DFT results

r2SCAN meta-GGA gives In2GaAsSb2 (P3m1, #156) (ε_biax = +0.75% in the (0001) plane) (remark: without LO-TO splitting) a highest zone-center phonon frequency of 217 cm⁻¹.